Simulation summary

Task: estimate the PBE0@PBE result for PbSi₂N₄ (Pm, no. 6).
Answer: calculated band gap 2.6 eV

Q: What does PBE give for HfZr₅Ti₄Si₆ (Amm2, no. 38) ((001) in-plane biaxial strain of +1%)?
A: The calculated band gap is 0.0 eV.

Task: estimate the r²SCAN result for TiNbO₄ (Cmmm, no. 65).
Answer: calculated band gap 0.0 eV

Task: estimate the LDA result for SnSi₄C₅ (R3m, no. 160) ((0001) in-plane biaxial strain of -1.5%).
Answer: calculated band gap 0.7 eV

Experiment gives Co2Si (Pnma) a band gap of 0 eV (metallic, no gap).
Q: What does PBEsol give for Co₂Si (dicobalt silicide) (P6₃/mmc, no. 194)?
A: The calculated band gap is 0.0 eV.

Q: What does HSE06 give for Ge2Si (Imm2) (at 4 GPa)?
A: The calculated band gap is 1.0 eV.

Q: What does RPBE give for YPtBi (F-43m)?
A: The calculated band gap is 0.0 eV.

Task: estimate the PBEsol result for In₂Sc₅N₇ (I-4m2, no. 119).
Answer: calculated band gap 1.7 eV